compound; case; functional; remark; E_seg relative to a substitutional site in bulk Cu (negative if bound) [eV]
S segregated at the Σ5 (310)[001] symmetric tilt grain boundary in fcc Cu; substituted for the most compressed Cu atom, one solute atom per 0.81 nm² of grain boundary; r²SCAN; this method missed its lab check; -0.88